Crystal; Case; Functional; Remark; Magnitude of the C displacement from its lattice site for defect charge +4 [Å]
α-quartz germanium dioxide; Ge-site C (CGe); DD-RSH-CAM; this charge state isn't settled; 1.09